{"compound": "tetragonal YMg2Si2", "space_group": "No. 123", "method": "HSE06 hybrid DFT", "C33 [GPa]": 201.9, "C44 [GPa]": 32.31, "Poisson's ratio (Voigt–Reuss–Hill average)": 0.238, "v_L (polycrystal) [km s⁻¹]": 6.538, "aggregate shear-wave velocity V_S [km s⁻¹]": 3.832, "Θ_D (elastic) [K]": 465.3}
{"compound": "NiPd2In3", "space_group": "P-3m1", "method": "HSE06 hybrid DFT", "C33 [GPa]": 221.5, "C44 [GPa]": 26.26, "Poisson's ratio (Voigt–Reuss–Hill average)": 0.381, "v_L (polycrystal) [km s⁻¹]": 4.154, "aggregate shear-wave velocity V_S [km s⁻¹]": 1.821, "Θ_D (elastic) [K]": 239.2}
{"compound": "tetragonal SnGe2SiS8", "space_group": "No. 81", "method": "GGA-PBEsol", "C33 [GPa]": 39.85, "C44 [GPa]": 22.52, "Poisson's ratio (Voigt–Reuss–Hill average)": 0.232, "v_L (polycrystal) [km s⁻¹]": 3.463, "aggregate shear-wave velocity V_S [km s⁻¹]": 2.047, "Θ_D (elastic) [K]": 233.9}
{"compound": "tetragonal Mg2RuSc2", "space_group": "No. 139", "method": "GGA-PBEsol", "C33 [GPa]": 63.22, "C44 [GPa]": 50.56, "Poisson's ratio (Voigt–Reuss–Hill average)": 0.260, "v_L (polycrystal) [km s⁻¹]": 5.349, "aggregate shear-wave velocity V_S [km s⁻¹]": 3.046, "Θ_D (elastic) [K]": 369.8}
{"compound": "rhombohedral GaHf2Si3", "space_group": "No. 166", "method": "GGA-PBEsol", "C33 [GPa]": 184.3, "C44 [GPa]": 27.35, "Drude plasma energy ħω_p averaged over directions [eV]": 5.300, "free-carrier plasma energy in the ab plane [eV]": 5.581, "unscreened plasma frequency along c [eV]": 4.687, "ρ × λ (directional average) [10⁻¹⁶ Ω m²]": 11.09}
{"compound": "BaSr2Te3", "space_group": "P-3m1", "method": "GGA-PBEsol", "C33 [GPa]": 52.45, "C44 [GPa]": 28.79, "Poisson's ratio (Voigt–Reuss–Hill average)": 0.255, "v_L (polycrystal) [km s⁻¹]": 3.477, "aggregate shear-wave velocity V_S [km s⁻¹]": 1.994, "Θ_D (elastic) [K]": 196.2}
{"compound": "tetragonal Ni2PdRuSi2", "space_group": "No. 99", "method": "HSE06 hybrid DFT", "C33 [GPa]": 364.1, "C44 [GPa]": 103.8, "Poisson's ratio (Voigt–Reuss–Hill average)": 0.361}
{"compound": "hexagonal AlSc3B8", "space_group": "No. 191", "method": "GGA-PBEsol", "C33 [GPa]": 401.9, "C44 [GPa]": 153.3, "highest Γ-point phonon frequency of the simulation cell [1/cm]": 862.5, "mixing energy relative to ScB2 and AlB2 in the P6/mmm structure [meV atom⁻¹]": -17.50, "Poisson's ratio (Voigt–Reuss–Hill average)": 0.147, "v_L (polycrystal) [km s⁻¹]": 11.13}
{"compound": "trigonal Sn3SSe3Te2", "space_group": "No. 156", "method": "rVV10", "C33 [GPa]": 31.13, "C44 [GPa]": 7.44, "Poisson's ratio (Voigt–Reuss–Hill average)": 0.344}
{"compound": "V2GeN", "space_group": "P63/mmc", "method": "HSE06 hybrid DFT", "C33 [GPa]": 303.0, "C44 [GPa]": 128.6, "Poisson's ratio (Voigt–Reuss–Hill average)": 0.317, "v_L (polycrystal) [km s⁻¹]": 6.664, "aggregate shear-wave velocity V_S [km s⁻¹]": 3.447, "Θ_D (elastic) [K]": 510.5}
{"compound": "rhombohedral CdB2GeO6", "space_group": "No. 148", "method": "GGA-PBEsol", "C33 [GPa]": 174.4, "C44 [GPa]": 48.63, "Poisson's ratio (Voigt–Reuss–Hill average)": 0.305, "v_L (polycrystal) [km s⁻¹]": 7.018, "aggregate shear-wave velocity V_S [km s⁻¹]": 3.718, "Θ_D (elastic) [K]": 579.5}
{"compound": "Mo3STe5", "space_group": "P3m1", "method": "rVV10", "C33 [GPa]": 43.62, "C44 [GPa]": 7.59, "Poisson's ratio (Voigt–Reuss–Hill average)": 0.280}